HSE06 ΔSCF on r2SCAN+rVV10 geometries gives a surface Ga atom (bonded to 3 O, and to O of the adsorbate; 0.2 Å below the adsorbate-free surface's top heavy atom; one of 2 alike) beside intact adsorbed Mo(CO)6 on bare β-Ga2O3(010) (coverage 0.73 per nm²) (remark: its lab check passed, but had no case like this; the surface is metastable, as it has a lower form) a gallium 2p3/2 core-electron binding energy shift (ΔCEBE) from the same level in the substrate of -0.06 eV.

r2SCAN ΔSCF on r2SCAN+rVV10 geometries predicts that a Ga atom (in C2H6Ga; bonded to 2 C, and to Si of the surface) of reacted GaMe3 (split into C2H6Ga (on Si) and CH3 (on Si)) on bare Si(111), with adatoms and rest atoms (2×2) (coverage 0.65 per nm²) (remark: not checked against measurements; the real surface's full reconstruction is left out; other products may be lower) has a Ga 2p3/2 BE shift vs. Ga with 3 C neighbors in gaseous Me3Ga of -1.12 eV, an initial-state part of the Ga 2p3/2 shift relative to Ga bonded to 3 C in gaseous GaMe3 of 1.16 eV and a final-state (screening) contribution to the Ga 2p3/2 core-level shift relative to Ga bonded to 3 C in gaseous GaMe3 of -2.28 eV.

PBEsol ΔSCF on r2SCAN+rVV10 geometries gives a surface Ga atom (bonded to 3 As, and to O of the adsorbate; 0.4 Å below the adsorbate-free surface's top heavy atom; one of 3 alike) beside reacted N2O (split into N2 (with no bond to the surface) and O (on Ga)) on bare GaAs(110) (coverage 0.74 per nm²) (remark: its lab check passed, but had no case like this; other products may be lower) a gallium 2p3/2 core-electron binding energy shift (ΔCEBE) from the same level in the substrate of 0.02 eV.